P incorporated on the O sublattice (P$_{\mathrm{O}}$) in corundum (alumina) (uncharged, spin magnetic moment 1 μ$_{B}$) was studied in DFT (r2SCAN), where its displacement of P from the lattice site equals 0.18 Å.